[ωB97X-D3(BJ)] MoO2I2 + SiH2Cl2 → MoO2ClI + SiH2ClI TS (ligand exchange, gas phase), S = 0 pathway: d(Mo–I) of the breaking bond = 2.72 angstrom, MBO(Mo–I) for the breaking bond = 0.79, d(Si–Cl) of the breaking bond = 2.29 angstrom, MBO(Si–Cl) for the breaking bond = 0.70, Mo-Cl distance (forming bond) = 2.56 angstrom, Mayer bond order of the developing molybdenum–chlorine bond = 0.52
[hybrid DFT (HSE06)] N_O in amorphous In-Ga-Zn-O (In:Ga:Zn = 3:1:2), at an O site with original In–O bond lengths of 2.08, 2.09 and 2.12 Å (remark: a learned potential made the glass; not checked against measurements, and a related check on crystals missed; a single hole may be bound too weakly; one site in one model): defect correlation energy U_eff = 0.71 eV
[HSE06 ΔSCF on r²SCAN geometries] monoclinic HfO2, C_O-H_i pair, charge +1, on the O site with 3 Hf at 2.04 to 2.14 Å, atom: Hf with 6 O at 2.07 to 2.21 Å and 1 C at 2.18 Å, 2.2 Å from the defect (remark: such values missed their lab check, which had only other elements; the frozen core may make Hf's shifts 10 to 20% too large): Hf 4f core-level binding energy shift from the defect-free crystal = -0.39 eV
[r²SCAN+rVV10] clean (110) facet of Mo, reaction [C2H5O]* + HfCl4 → Cl* + [C2H5O]HfCl3 at a full inhibitor layer of ethanol (bound by EtOH → C2H5O* + ½ H2; 5.9 per nm²), slab cell with a surface area of 1.54 nm² (remark: not checked against measurements; the separated products may be too high): reaction energy between isolated reactants and isolated products = -0.72 eV
[HSE06 ΔSCF on r²SCAN+rVV10 geometries] SiO2(101) (α-cristobalite, single SiOH: 4.9 nm⁻²), O atom (in C6H18N3O3Sn; bonded to 2 O) of the adsorbed product of the step O-Sn(NMe2)3* + O3 → O-Sn(NMe2)2(NMeCH2-OOOH)* (earlier: Sn(NMe2)4 binds at O-H and loses NMe2 as HNMe2), θ = 0.61 nm⁻² (remark: its lab check passed, but had no case like this; the product may have lower forms; less sure, as electrons probably drifted into a level that the hole pulls down): binding energy Eb of the oxygen 1s level with respect to the vacuum level of the surface without adsorbates (calibrated to one measured line) = 541.09 eV, O 1s chemical shift referenced to the substrate's own O 1s line = 3.14 eV
[transition-state theory on RPBE//r²SCAN+rVV10] Si0.5Ge0.5(100)-(2×1), with one F on each dimer atom, etch step (*Ge)(*Si)SiF2 + HF(g) → (*Ge)SiF3 + *SiH (HF breaking the Si-Si back bond; once the site has reacted with 1 F2), at the Si that starts bonded to F at 1.59, F at 1.59, Si at 2.34 and Ge at 2.38 Å, whose 2.34 Å bond breaks, 1.22 nm² cell (remark: r2SCAN+rVV10 missed its lab check on barriers; one random arrangement of the alloy): log10 reaction rate (s⁻¹ per free site, from gas, 1 Torr, 25 °C) = -20.3, log10 reaction rate (s⁻¹ per free site, from gas, 1 Torr, 250 °C) = -10.6, log10 reaction rate (s⁻¹ per free site, from gas, 1 Torr, 600 °C) = -5.4
[scalar-relativistic Hartree-Fock] Si + Co system (two neutral atoms in free space), lowest-energy state found, with respect to the isolated atoms (remark: not checked against measurements): interaction energy at a separation of 1.8 Å = 2.099 eV, interaction energy at a separation of 2 Å = 0.351 eV
[DFT (r2SCAN)] cuprite Cu2O, Zn_i diffusion, path: the lowest for long-range travel, charge 0 (remark: a rival form or path lies close; not checked against measurements): migration energy Em at ΔV/V0 = -1.5% (hydrostatic) = 0.777 eV, migration energy Em at ΔV/V0 = +1.5% (hydrostatic) = 0.675 eV, activation energy for migration in the most favorable orientation, (001) biaxial strain of -2% = 0.760 eV, activation energy for migration in the most favorable orientation, (001) biaxial strain of +2% = 0.717 eV, lowest migration barrier over all orientations with uniaxial stress along [110] giving -1% strain = 0.690 eV, lowest migration barrier over all orientations with uniaxial stress along [110] giving +1% strain = 0.684 eV
[r²SCAN+rVV10] Ta,N-codoped t-HfO2 (P42/nmc) with 12.5% Ta on the cation sublattice and 6.25% N on the anion sublattice, relaxed lattice parameters and positions (zero stress), one Hf28Ta4O60N4 SQS, no configurational averaging (remark: not checked against measurements; the tetragonal cell is distorted, and is tetragonal only on average): K_VRH = 195 GPa, G_VRH = 68 GPa
[rev-vdW-DF2] CF adsorbed on C-precovered Ru(0001) with 3.9 C atoms per nm², lateral cell area: 1.02 nm² (remark: the search may have missed a lower arrangement of the layer): shortest C–Ru bond length between adsorbate and surface = 2.02 angstrom, intra-adsorbate C–F bond length = 1.32 angstrom
[optB88-vdW//rev-vdW-DF2] reaction Ti(N(CH3)2)2(NH3)Cl* → Ti(N(CH3)2)2(HCl)(NH2)* on N/Ti-terminated TiN(100) (remark: the same calculation in rev-vdW-DF2 missed its lab check): ETS − EIS, with the adsorbed reactant as initial state = 1.67 eV
[r²SCAN+rVV10] fluorinated alpha-Al2O3(0001), 15.3 F/nm², ligand transfer F* + BCl3 → Cl* + BFCl2, which hands Cl to a top Al atom (originally bonded to 3 O and 3 F; already with 1 Cl in place of as many F), A = 1.37 nm² per surface cell (remark: a surface atom is also pulled from its site; the product has a lower form): product-state length of the new Cl-Al bond = 2.18 angstrom